DFT results

AlAsInP [R3m, rhombohedral], -1% isotropic strain within the (10-10) plane | GGA-PBEsol | mean atomic volume 23.8 Å3/atom
Sr3ZrIrO7 [I4mm] | GGA-PBEsol | spin polarization near the Fermi level -8.35 %